Computed values

Q: What does PBE+D3(BJ) give for an ultrathin sheet of rhombohedral ZnSnSe2 [R3m] (2 ML) (remark: doubtful)?
A: The ionization potential is 4.57 eV.

Task: estimate the PBE result for the (0 1 0) facet of demicheleite-(I) (BiSI) (slab thickness = 6.2 Å).
Answer: ionization potential 5.18 eV
In the lab, BiSI (Pnma) shows an ionisation energy of 6.1 eV (approximate; BiOI contamination observed on sample surface).

Q: What does MS2 give for an ultrathin sheet of BN?
A: The ionization potential is 5.90 eV.

Task: estimate the PBEsol result for rhombohedral AlGa3InP5(11-20) [R3m] (slab thickness = 7.8 Å).
Answer: ionization potential 5.41 eV

Q: What does PBEsol give for a Si substitutional on Al in a sheet of AlBP2 (on 1 of 8 sublattice sites)?
A: The ionization potential is 3.87 eV.

Task: estimate the r2SCAN result for orthorhombic ZrGeTe4(1 1 0) [Cmc21] (slab thickness = 11.5 Å).
Answer: ionization potential 4.88 eV

Task: estimate the PBEsol result for rhombohedral ZnK4PAs(11-20) [R3m] (slab thickness = 8.5 Å).
Answer: ionization potential 2.87 eV

Q: What does HSE06 give for scheelite-type TcRbO4(0 0 1) [I41/a] (slab thickness = 13.1 Å)?
A: The ionization potential is 8.65 eV.

Task: estimate the PBEsol+D3 result for a (110) film of Si2N2O (about 14 Å thick, with P for the outermost N).
Answer: ionization potential 5.64 eV

Task: estimate the RPBE result for the (11-20) surface of In3AlP4 [P3m1] (8.1 Å film).
Answer: ionization potential 5.28 eV

Task: estimate the LDA result for rocksalt PbSe(0 0 1) (slab thickness = 18.3 Å).
Answer: ionization potential 4.72 eV

Q: What does PBEsol give for the (001) surface of SiGe [Pmma] (5.5 Å film, hydrogen-capped)?
A: The ionization potential is 5.21 eV.

Q: What does PBE give for monoclinic AlIn2PAs2(0 1 0) [Cm] (slab thickness = 8.4 Å)?
A: The ionization potential is 5.20 eV.

Task: estimate the PBE result for tetragonal Al4GaP5(1 0 0) [I-4] (slab thickness = 8.6 Å).
Answer: ionization potential 5.54 eV

Task: estimate the r2SCAN result for monoclinic AlGa3As2P2(0 1 0) [Cm] (slab thickness = 9.8 Å).
Answer: ionization potential 5.47 eV

Q: What does PBE+D3(BJ) give for an ultrathin sheet of monoclinic Ga3InSe4 [P21/m] (1-layer) (remark: doubtful)?
A: The ionization potential is 5.82 eV.

Q: What does PBE+D3(BJ) give for α-CsCl(1 1 0) [Pm-3m] (slab thickness = 11.5 Å)?
A: The ionization potential is 5.42 eV.
Experiment gives CsCl (Pm-3m) an ionisation energy of 7.71 eV (photoelectric threshold).

Task: estimate the TPSS result for an ultrathin sheet of GaTe.
Answer: ionization potential 5.08 eV

Task: estimate the HSE06@PBE result for tetragonal SrBaCl4(1 0 1) [P4/mmm] (slab thickness = 16.3 Å).
Answer: ionization potential 8.12 eV

Q: What does r2SCAN give for the (11-20) surface of Ge2Si [P3m1] (4.0 Å film, hydrogen-capped)?
A: The ionization potential is 5.12 eV.

Q: What does PBE+D3(BJ) give for an ultrathin sheet of monoclinic HfSSe [P2/m] (1-layer)?
A: The ionization potential is 5.72 eV.

Task: estimate the rSCAN result for an ultrathin sheet of 2H-WSSe [P63mc] (1-layer) (remark: doubtful).
Answer: ionization potential 5.29 eV

Q: What does rSCAN give for the (11-20) surface of SrGaSiH [P3m1] (4.2 Å film)?
A: The ionization potential is 3.98 eV.

Q: What does PBEsol give for β-Ga2O3(1 0 0) [C2/m] (slab thickness = 12.1 Å)?
A: The ionization potential is 7.09 eV.

Task: estimate the PBE result for the (100) surface of ZrO2 [P42/nmc] (10.8 Å film).
Answer: ionization potential 5.73 eV

Task: estimate the PBEsol result for orthorhombic GaLiS2(1 1 0) (slab thickness = 10.1 Å).
Answer: ionization potential 5.24 eV

Task: estimate the PBEsol result for orthorhombic PdTiSi2(0 1 0) [Pmc21] (slab thickness = 4.8 Å).
Answer: ionization potential 4.75 eV

Task: estimate the PBE+D3(BJ) result for an ultrathin sheet of monoclinic MoSSe [Pm] (2 ML) (remark: doubtful).
Answer: ionization potential 5.22 eV

Q: What does HSE03 give for a (100) slab of AlVLi2O4 (approximately 10 Å thick, indexed in the unit cell of the ordered structure)?
A: The ionization potential is 4.21 eV.

Q: What does LAK give for a sheet of WMoS4 [Pmma] (3 layers)?
A: The ionization potential is 5.42 eV.

Task: estimate the PBE result for trigonal AlGaPSb(11-20) [P3m1] (slab thickness = 8.2 Å).
Answer: ionization potential 5.15 eV

Q: What does PBEsol give for monoclinic TiHfS4(0 1 0) [Pc] (slab thickness = 11.9 Å)?
A: The ionization potential is 5.78 eV.